Calculated properties

compound & system & functional & remark & result \\
\hline
thermal ALD NiSi film on a NiSi(111) substrate with mixed Ni/Si termination, dosed with Ni(C5H4C2H5)2, then SiH$_{3}$Cl & doses: 10 Pa for 2 s then 100 Pa for 10 s, with 5 s purges & a mean-field microkinetic model on rev-vdW-DF2 (worse than guessing on published processes) & this model missed its lab check; growth from the precursor alone may be false; the model has no sink for the precursor's carbon, so any that stays limits growth; no growth of NiSi, with solid C favoured; that may be false, as this functional puts deposition too far uphill & net Ni loading per cycle at T = 200 °C 0.0087 atoms/nm²; net Si loading per cycle at T = 200 °C 0.00 atoms/nm²; net Ni loading per cycle at T = 300 °C 0.076 atoms/nm²; net Si loading per cycle at T = 300 °C 0.010 atoms/nm² \\
thermal ALD of Ni on Ni(111) from Ni(dmap)2, then Si2H6 & doses: 10 Pa for 2 s then 100 Pa for 10 s, with 5 s purges, dmap: 1-dimethylamino-2-propoxide & a mean-field microkinetic model on optB88-vdW//rev-vdW-DF2 (worse than guessing on published processes) & this model missed its lab check; the model has no sink for the precursor's carbon, so any that stays limits growth; unlimited, CVD-like growth from an endless supply of gas, with solid SiC favoured & net Ni loading per cycle at T = 400 °C 12 atoms/nm² \\
NiSi$_{2}$ ALD (thermal, substrate: Si-terminated NiSi$_{2}$(111), pulse 1: NiCp(allyl), pulse 2: Si$_{3}$H$_{8}$) & doses: 10 Pa for 2 s then 100 Pa for 10 s, with 5 s purges & a mean-field microkinetic model on optB88-vdW//rev-vdW-DF2 (worse than guessing on published processes) & this model missed its lab check; growth from the precursor alone may be false; the model has no sink for the precursor's carbon, so any that stays limits growth; self-limited growth, off the film's composition; the amount may depend on the film's assumed reach & net Ni loading per cycle at T = 100 °C 10 atoms/nm²; net Si loading per cycle at T = 100 °C 10 atoms/nm² \\